Ru in #194, defect pair of molybdenum and off-center fluorine, each replacing one ruthenium atom,, 96-site cell, d_pair = 2.08 Å, site-to-site distance 2.65 Å, 2 host neighbors in common, CN(F–Ru) = 2 | DFT-r2SCAN | relaxation volume difference ΔΩ_rel (pair minus sum of isolated defects) 0.1 Å^3 | maximum displacement d_max of the host atoms 0.07 Å | Mo Bader charge 0.94 e | closest Mo-Ru contact 2.61 Å | distance of the molybdenum atom from its nominal lattice position 0.08 Å | F Bader charge -0.69 e
Ir in #225, pair formed by an off-center F_Ir substitutional defect and an interstitial C atom, supercell: 108 sites, separation: 4.77 Å, shared host neighbors: none, Ir neighbors: 6 for C, 3 for F | DFT-r2SCAN | relaxation volume difference ΔΩ_rel (pair minus sum of isolated defects) -0.4 Å^3 | maximum displacement d_max of the host atoms 0.20 Å | C Bader charge -0.60 e | closest C-Ir contact 2.03 Å | F Bader charge -0.65 e | closest F-Ir contact 2.27 Å
nickel silicide NiSi in #62, C-H complex (off-center substitutional C at the Ni site, interstitial H), MnP prototype, 96-site supercell, pair distance 1.08 Å, 3 common host neighbours, C coordinated by 3 Si and 1 Ni, H by 6 Si | DFT-r2SCAN | relaxation volume difference ΔΩ_rel (pair minus sum of isolated defects) 0.3 Å^3 | maximum displacement d_max of the host atoms 0.13 Å | C Bader charge -2.00 e | closest C-Si contact 1.88 Å | distance of the carbon atom from its nominal lattice position 0.97 Å | H Bader charge 0.05 e